## AlGaInO$_6$Y [R3]
SevenNet-l3i5+D3(BJ) (machine-learned potential) results
E$_{mix}$ (ref. YInGa$_2$O$_6$ and YInAl$_2$O$_6$, both R3): -0.619 meV/atom